{"formula": "Ba3Fe2PtO9", "sg": "P63mc", "case": "(10-10) surface, ending in half a plane of Ba2Fe2 over O", "xc": "DFT-r2SCAN", "energy of occupied surface states above the valence band maximum [eV]": 0.49, "mean of the two principal surface stresses (tension positive) [N/m]": 0.0}